{"formula": "Pt(111) (clean surface)", "case": "reaction Hf(NMe2)4 → C8H23HfN4* + H* (by C-H scission; Hf(NMe2)4 = tetrakis(dimethylamido)hafnium), 1.07 nm² supercell", "xc": "rev-vdW-DF2//r2SCAN+rVV10", "remark": "not checked against measurements; its electronic state is in doubt", "reaction energy (from the separated reactants to the adsorbed products) [eV]": -3.18}
{"formula": "pristine bixbyite In2O3(111) surface", "case": "ligand transfer O* + NbCl5 → O-NbCl4* + Cl*, which hands Cl to a top In atom (originally bonded to 5 O), 1.78 nm² surface cell", "xc": "r2SCAN+rVV10", "remark": "not checked against measurements; other bonds change too", "reaction energy (from the separated reactants to the product) [eV]": -3.89, "reaction energy (from the separated reactants to the product, at the best site found) [eV]": -3.50}
{"formula": "reaction CH3CH2OH* + F* → CH3CH2O* + HF* on Mo(110) precovered with 10.7 F per nm²", "case": "surface cell area 1.12 nm²", "xc": "rev-vdW-DF2", "remark": "not checked against measurements; the layer rearranges into a higher form than its reference, and a lower one may exist; an adsorbed state may be short-lived; the layer has a lower arrangement that the search missed", "reaction energy (each species adsorbed separately) [eV]": 0.09}
{"formula": "pristine C54-TiSi2(001)", "case": "reaction MoOF4 → MoF4* + O* (with further changes of bonds), 1.57 nm² supercell", "xc": "optB88-vdW//r2SCAN+rVV10", "remark": "not checked against measurements; a structure isn't fully relaxed; other bonds change too; the slab has a lower form", "reaction energy (from the separated reactants to the adsorbed products) [eV]": -4.57}
{"formula": "CH3CH* ⟶ CH2CH* + H* at the Si-terminated (011) facet of IrSi (lattice constants b < a < c)", "xc": "RPBE//rev-vdW-DF2", "remark": "not checked against measurements", "reaction energy (each species adsorbed separately) [eV]": 0.20}
{"formula": "amorphous Si3N4 with 4.3 NH2 and 4.3 NH per nm²", "case": "reaction N-H* + B2H6 → N-B2H5* + H2, 1.16 nm² cell", "xc": "r2SCAN+rVV10", "remark": "not checked against measurements; its edge-sharing tetrahedra may be unusually reactive; one patch of a glass that a learned potential made; other bonds change too; the slab has a lower form", "reaction energy (from the separated reactants to the adsorbed products) [eV]": -0.80, "reaction energy (from the separated reactants to the separated products) [eV]": -0.73, "desorption energy of the gaseous product [eV]": 0.07}
{"formula": "elementary step CH3C(C)CHCCH3* + O* → CH3C(C)CHCCH2* + OH* on Ru(0001)", "xc": "optB88-vdW//rev-vdW-DF2", "remark": "not checked against measurements", "reaction energy (each species adsorbed separately) [eV]": 0.47}
{"formula": "*AlH2I → *AlH2 + *I over Cu(111)", "xc": "RPBE//rev-vdW-DF2", "remark": "this method puts whole depositions too far uphill", "reaction energy (each species adsorbed separately) [eV]": 0.06}
{"formula": "the reaction SiHCl* → SiH* + Cl* on Ni/Si-terminated NiSi(111)", "xc": "rev-vdW-DF2", "remark": "not checked against measurements", "reaction energy (each species adsorbed separately) [eV]": -0.93}
{"formula": "a-SiCN:H (21 at.% H, Si46N32C26H28)", "case": "reaction Si-H + NH3 → Si-NH2 + H2 of one molecule with one Si-H bond, one representative site: d(Si–H) = 1.48 Å, attacked Si neighbors 1 H + 1 N + 2 C, leaving H neighbors 1 Si", "xc": "rev-vdW-DF2 on r2SCAN+rVV10 geometries", "remark": "the same calculation in r2SCAN+rVV10 missed its lab check on reaction energies; the glass is a bond-switching model; this glass's gap and easiest reactions may be those of defects", "reaction energy (from the free gas and the empty glass, with the by-product removed to the gas, negative if favourable) [eV]": 0.11}
{"formula": "the reaction CHCHCCHO* + O* → CHCHCCO* + OH* on Ir(111)", "xc": "r2SCAN+rVV10//rev-vdW-DF2", "remark": "not checked against measurements", "reaction energy (each species adsorbed separately) [eV]": 0.28}
{"formula": "AlH3Cl(ads) → AlH3(ads) + Cl(ads) on CoAl(110) with mixed Al/Co termination", "xc": "r2SCAN+rVV10//rev-vdW-DF2", "remark": "this method puts whole depositions too far uphill; the slab's lower magnetic state isn't used", "reaction energy (each species adsorbed separately) [eV]": -0.32}
{"formula": "the reaction Al(C2H5)2(Cp)* → Al(C2H5)2* + (Cp)* on Al/Ir-terminated IrAl(110)", "xc": "RPBE//rev-vdW-DF2", "remark": "this method puts whole depositions too far uphill", "reaction energy (each species adsorbed separately) [eV]": -0.04}
{"formula": "the reaction SiCl2I2* → SiCl2I* + I* on Si-terminated ZrSi2(021) (axes c < a < b)", "xc": "rev-vdW-DF2", "remark": "not checked against measurements", "reaction energy (each species adsorbed separately) [eV]": -1.76}
{"formula": "SiHI2* → SiHI* + I* on Si-terminated TiSi(210) (b < c < a)", "xc": "r2SCAN+rVV10//rev-vdW-DF2", "remark": "not checked against measurements; a bond is so stretched that an adsorbate may be little more than its pieces", "reaction energy (each species adsorbed separately) [eV]": -0.10}
{"formula": "amorphous HfO2 with 6.7×10¹⁴ OH/cm²", "case": "reaction O-H* + HfCpCl3 → O-Hf(C5H5)Cl2* + HCl (HfCpCl3 = trichloro(cyclopentadienyl)hafnium) at a full inhibitor layer of (dimethylamino)trimethylsilane (bound by SiMe3(NMe2) + H* → SiC3H9* + C2H7N; 2.5 per nm²), 1.19 nm² supercell", "xc": "optB88-vdW//r2SCAN+rVV10", "remark": "not checked against measurements; one patch of a glass that a learned potential made", "reaction energy (from the separated reactants to the separated products) [eV]": -0.07}
{"formula": "a-SiO2 surface, OH coverage 4.1 nm⁻²", "case": "reaction O-H* + O-SiH(NMe2)2* → (O)2SiH(NMe2)* + HNMe2 (later ligand exchange; following O-H* + SiH(NMe2)3 → O-SiH(NMe2)2* + HNMe2; the grafted Si is bonded to one O of the surface), 1.45 nm² surface cell", "xc": "RPBE//r2SCAN+rVV10", "remark": "not checked against measurements; one patch of a glass that a learned potential made", "reaction energy (to the separated products) [eV]": -0.44, "reaction energy (to the adsorbed products, before desorption) [eV]": -0.30, "desorption energy of the gaseous product [eV]": -0.13}
{"formula": "surface decomposition of SiClI2* to SiI2* + Cl* on the Si termination of tetragonal-phase MoSi2(112)", "xc": "RPBE//rev-vdW-DF2", "remark": "not checked against measurements; a pose with a barely broken bond is lower", "reaction energy (each species adsorbed separately) [eV]": -0.55}
{"formula": "otherwise H-covered 4H-SiC(11-20)", "case": "reaction BH2* → BH* + H* (decomposition of an adsorbed fragment; the group's H moves to a surface C atom that is bonded to its site) at two bonded surface atoms (Si-BH2 and bare C), 1.07 nm² cell", "xc": "r2SCAN+rVV10", "remark": "not checked against measurements; other bonds change too; the initial surface has a lower form; the surface rearranged as it relaxed", "reaction energy [eV]": -0.03}
{"formula": "the reaction Al(CH3CH(CH2)CH3)(Cp)* → Al(CH3CH(CH2)CH3)* + (Cp)* on Al/Rh-terminated RhAl(110)", "xc": "optB88-vdW//rev-vdW-DF2", "remark": "this method puts whole depositions too far uphill", "reaction energy (each species adsorbed separately) [eV]": -0.10}
{"formula": "otherwise H-covered Si(001)-2×1", "case": "reaction C(CH3)3* → H* + CH2C(CH3)2(g) (β-hydride elimination; the group's β H atom goes to the Si atom that bore the alkyl) at the two atoms of one dimer (Si-C(CH3)3 and Si-H), 2.36 nm² cell", "xc": "RPBE//r2SCAN+rVV10", "remark": "not checked against measurements", "reaction energy (to the separated products) [eV]": 0.36}
{"formula": "reaction Ti(CH3CH(CH3)O)3N* + H* → Ti(CH3CH(CH3)O)2N* + CH3CH(CH3)OH* on N/Ti-terminated TiN(100)", "xc": "RPBE//rev-vdW-DF2", "remark": "this method puts whole depositions too far uphill", "reaction energy (each species adsorbed separately) [eV]": 0.36}
{"formula": "a-Si2N2O with NH2, OH and NH surface densities of 1.7, 3.4 and 3.4 nm⁻²", "case": "reaction SiCl4 → SiCl3* + Cl*, 1.18 nm² supercell", "xc": "rev-vdW-DF2//r2SCAN+rVV10", "remark": "not checked against measurements; its edge-sharing tetrahedra may be unusually reactive; one patch of a glass that a learned potential made; the slab has a lower form", "reaction energy (from the separated reactants to the adsorbed products) [eV]": -1.20}
{"formula": "amorphous SiBCN with 8% H (modelled as Si28B24N54C8H10)", "case": "reaction Si-C + HF → Si-F + H-C of one molecule with one Si-C bond, at one 1.82 Å bond picked for a low transition state, with the attacked Si bonded to 3 N and 1 C, and the leaving C to 1 B and 2 Si at angles of 106° and 133° to the bond", "xc": "PBE0-D3(BJ) on r2SCAN+rVV10 geometries", "remark": "the same calculation in r2SCAN+rVV10 missed its lab check on reaction energies; the glass is a bond-switching model; other bonds change too; this glass's gap and easiest reactions may be those of defects; the attacked bond doesn't fully break; counted from a lower form of the glass", "reaction energy (from the free gas and the empty glass, negative if favourable) [eV]": -1.37}
{"formula": "clean GaAs(001)-c(4×4)β, strained by −3.0% in its plane", "case": "reaction 2 As (top layer) → As2(g) + a dimer vacancy (desorption of a group V dimer) at the two atoms of one dimer (bare As and bare As), the dimer is the middle one of its block, 1.20 nm² cell", "xc": "HSE06-D3(BJ)//r2SCAN+rVV10", "remark": "not checked against measurements; for the first to leave a perfect terrace", "reaction energy (to the separated products) [eV]": 5.52}
{"formula": "*CH3N → *CH3 + *N on NiSi2(111) (Si-terminated)", "xc": "RPBE//rev-vdW-DF2", "remark": "not checked against measurements", "reaction energy (each species adsorbed separately) [eV]": -0.26}
{"formula": "Ta(NH2)F4* → TaF4* + NH2* on the N-terminated ε-TaN(10-11) surface", "xc": "optB88-vdW//rev-vdW-DF2", "remark": "this method puts whole depositions too far uphill", "reaction energy (each species adsorbed separately) [eV]": -0.73}
{"formula": "the reaction SiFN(CH3)2* → SiN(CH3)2* + F* on Si-terminated NbSi2(10-12)", "xc": "optB88-vdW//rev-vdW-DF2", "remark": "not checked against measurements", "reaction energy (each species adsorbed separately) [eV]": 0.10}
{"formula": "Cu2O(100) with 5.6×10¹⁴ cm⁻² bridging OH (copper native oxide model)", "case": "reaction O-H* + Mo(NMe2)4 → O-Mo(NMe2)3* + HNMe2 (Mo(NMe2)4 = tetrakis(dimethylamido)molybdenum), 1.43 nm² supercell", "xc": "HSE06-D3(BJ)//r2SCAN+rVV10", "remark": "not checked against measurements", "reaction energy (from the separated reactants to the adsorbed products) [eV]": -1.81, "reaction energy (from the separated reactants to the separated products) [eV]": -1.46, "desorption energy of the gaseous product [eV]": 0.36}
{"formula": "disordered RuO2/Ru(0001) with 3.8 OH nm⁻², a stand-in for ruthenium's native oxide", "case": "reaction O-H* + Hf(NMe2)4 → O-Hf(NMe2)3* + HNMe2 (Hf(NMe2)4 = tetrakis(dimethylamido)hafnium) at a full inhibitor layer of (dimethylamino)trimethylsilane (bound by SiMe3(NMe2) + H* → SiC3H9* + C2H7N; 2.5 per nm²), less one molecule per cell,, 1.57 nm² supercell", "xc": "optB88-vdW//r2SCAN+rVV10", "remark": "not checked against measurements; its electronic state is in doubt; one patch of a glass that a learned potential made", "reaction energy (from the separated reactants to the adsorbed products) [eV]": -2.68, "reaction energy (from the separated reactants to the separated products) [eV]": -2.65}
{"formula": "CCCO* dissociation into C2* and CO* on Rh(211)", "xc": "r2SCAN+rVV10//rev-vdW-DF2", "remark": "not checked against measurements; the slab's lower magnetic state isn't used", "reaction energy (each species adsorbed separately) [eV]": -0.89}
{"formula": "reaction Cu(CH3)* + H* → Cu* + CH4* on Al-terminated θ-CuAl2(001)", "xc": "optB88-vdW//rev-vdW-DF2", "remark": "this method puts whole depositions too far uphill; the surface itself rearranges", "reaction energy (each species adsorbed separately) [eV]": -0.35}